Calculated properties

r2SCAN+rVV10 gives Pca2_1 Hf0.5Zr0.5O2:(Ga,Sc) with 3.12% Ga and 3.12% Sc on the cation sublattice and 1.56% charge-compensating V_O on the O sublattice (σ = 0, single SQS configuration, Hf15Zr15GaScO63) a Q_Bader(Zr), mean of 2.68 e.